Calculated properties

When the gas-phase dissociative ionization e⁻ + S(OtBu)2 → S(OtBu)⁺ (as loosely held pieces) + OtBu + 2 e⁻ is calculated with r2SCAN-D4//ωB97X-D3(BJ) (remark: not checked against measurements), the thermochemical threshold energy at 0 K is 10.21 eV. We ran RPBE//r2SCAN+rVV10 on the reaction 1/2 O2(g) → O(surface) on Au(111) + 20.6 O/nm² (adsorbed on the bare surface) (periodic surface cell, 0.87 nm² in area) (remark: r2SCAN+rVV10 missed its lab check; a rebuilt layer, which a real surface needn't reach) and found that its mean reaction energy (from zero up to this coverage) is 0.25 eV and its mean reaction energy (from 13.7 per nm² up to this coverage) is 0.18 eV. We ran rev-vdW-DF2 on the band of the Si-O stretch of O bonded to Si and three Ti (mixed with the symmetric Ti-O stretch of O bonded to Si and three Ti; one mode per cell) at the reacting site after the step O-H* + SiMe3(NMe2) → O-SiMe3* + HNMe2 on TiN(111) with a full layer of O on the sites of the next N layer and H on one O in three (computational cell 0.9 nm² in area) (remark: an idealized termination; the product may have lower forms) and found that its mean length of the stretching bonds is 1.739 Å. We ran r2SCAN + harmonic transition-state theory on a Si dangling bond (backed by two N and one O) near the interface of Si4O5N2 on Si(001) (1.9 Å into the amorphous Si4O5N2 from interface 1, total charge 0, reaction: Si• + H2S → Si-SH + H) (remark: one path at one site in one model; only H's modes are counted; no tunnelling; not checked against measurements) and found that its kinetic isotope effect on the forward rate, hydrogen over deuterium (at 125 °C) is 4.5 and its kinetic isotope effect on the forward rate, hydrogen over deuterium (at 400 °C) is 2.4. We ran CCSD(T)//ωB97X-D3(BJ) on the homogeneous gas-phase protolytic reaction between WCl2F4 and HCl producing WCl3F3 and HF (remark: the same calculation in ωB97M-V missed its lab check on activation energies; its basis overbinds saddles with such heavy atoms, so the barrier is probably too low) and found that its activation enthalpy at 298 K (from separated reactants, singlet path) is 101.2 kJ/mol. When an O atom (neighbours Ga at 1.85 Å (which has 4 O), Zn at 1.95 Å (4 O), In at 2.14 Å (6 O); 2.57 Å from the defect) at interstitial H (charge -1; as H on metal; nearest metals In at 1.8 Å, Ga at 2.0 Å, Zn at 2.0 Å, Ga at 2.8 Å and Ga at 3.1 Å) in amorphous In-Ga-Zn oxide (In:Ga:Zn = 3:2:1) is calculated with LAK on r2SCAN geometries (remark: such values missed their lab check; a learned potential made the glass; usually not the lowest form at this charge), the quadrupole coupling C_Q of ¹⁷O is 4.59 MHz and the field-gradient asymmetry η is 0.23. When Bi incorporated on the Se sublattice (BiSe) in α-arsenic triselenide (site 4e (2 × As, mean bond length 2.45 Å)) is calculated with r2SCAN+rVV10 with HSE06 band edges (remark: this method missed its lab check), the lowest stable charge is -1 e. We ran HSE06 on r2SCAN geometries on a Ga atom (bonded to 4 O; 3.24 Å from the defect) at interstitial H (charge +1; as a hydroxyl; nearest metals In at 2.3 Å, In at 2.6 Å, In at 2.7 Å, In at 2.7 Å and Ga at 3.0 Å) in amorphous In-Ga-O with In:Ga = 2:1 (remark: such values missed their lab check; a learned potential made the glass; the sign means little, as η is near 1) and found that its quadrupole coupling C_Q of ⁷¹Ga is 15.5 MHz.